formula & system & functional & remark & adsorption energy (negative if bound) [eV] \\
\hline
Si$_{2}$H$_{6}$ on Mo(110) with 8.0 preadsorbed O atoms per nm² & surface cell area 1.12 nm² & optB88-vdW//rev-vdW-DF2 & the same calculation in rev-vdW-DF2 missed its lab check on clean surfaces; the layer rearranges into a higher form than its reference, and a lower one may exist; an adsorbate has partly split; an adsorbed state may be short-lived; it may split as it lands & -1.91 \\
Mo(NMe2)4 adsorbed on α-cristobalite SiO2(101) with 4.9 single silanols per nm² & intact molecule, surface coverage 0.61 nm^-2 & ωB97M-V//r2SCAN+rVV10 & the same calculation in r2SCAN+rVV10 missed its lab check & -0.91 \\
SiH$_{2}$I$_{2}$ on fluorinated α-Al$_{2}$O$_{3}$(0001) with 15.3 bridging F/nm² & intact molecule, surface coverage 0.73 nm^-2 & rev-vdW-DF2//r2SCAN+rVV10 & not checked against measurements & -0.30 \\
O$_{2}$ bound to hydroxylated monoclinic HfO$_{2}$(001), areal density of bridging OH 7.6/nm² & intact molecule, surface coverage 0.95 nm^-2 & HSE06-D3//r2SCAN+rVV10 & not checked against measurements & -0.13 \\
CH$_{3}$F on Si(100)-(2×1) with each dimer atom capped by a single H & intact molecule, surface coverage 0.85 nm^-2 & r2SCAN+rVV10 & not checked against measurements & -0.24 \\